Calculated properties

Formula	Case	Method	Remark	Result
vacuum-separated HfO2 (100) slab containing 5 cation planes and constructed from the nonpolar orthorhombic structure (space group Pbcn)	clean slab, indexed to a 4.9 × 5.7 × 5.2 Å bulk cell	one-shot HSE06 on r²SCAN+rVV10 orbitals and geometries	not checked against measurements	surface energy (mean of both faces) 1.95 J/m2; energy relative to the bulk monoclinic (P21/c) phase 788.1 meV per cation; energy of the crystal that it was cut from relative to the bulk monoclinic (P21/c) phase 65.4 meV per cation
free-standing (111) slab of cubic (Fm-3m) ZrO2 with 8 cation layers	clean slab with symmetry constraints	PBEsol on r²SCAN+rVV10 geometries	not checked against measurements; keeps its phase only while its symmetry is held	surface energy (mean of both faces) 1.02 J/m2; energy relative to the bulk monoclinic (P21/c) phase 321.0 meV per cation; magnitude of the difference between its faces' vacuum levels 0.00 eV
free-standing (112) slab of tetragonal (P42/nmc) Hf0.5Zr0.5O2 with 8 cation layers	indexed using lattice parameters 3.6, 3.6 and 5.2 Å, alternating planes of hafnium and zirconium, uptake of 2 H2O per 37 Å² cell on each face	r²SCAN+rVV10	this method missed its lab check; it may have no barrier to the lower form; only metastable	surface energy (mean of both faces, relative to the crystal and free H2O at 0 K) 0.34 J/m2